{"compound": "amorphous SiO₂ surface at a coverage of 4.1 OH per nm²", "system": "reacted XeF2 (split into FXe (on O) and F (on Si)), coverage 0.69 per nm²", "method": "r²SCAN on r²SCAN+rVV10 geometries", "remark": "one small patch, and a learned potential made the glass; the surface is metastable, as it has a lower form; other products may be lower", "change in vacuum level on adsorption (after minus before) [eV]": 0.17}
{"compound": "hydroxyl-covered monoclinic HfO₂(1̄11) with OH densities of 2.3 nm⁻² (terminal) and 2.3 nm⁻² (bridging)", "system": "adsorbed product of the step O-H* + O-Hf(OMe)3* → (O)2Hf(OMe)2* + MeOH (earlier: Hf(OMe)4 monomer binds at O-H and loses OMe as MeOH), coverage 0.76 per nm²", "method": "r²SCAN on r²SCAN+rVV10 geometries", "remark": "the product may have lower forms", "change in vacuum level on adsorption (after minus before) [eV]": -0.40}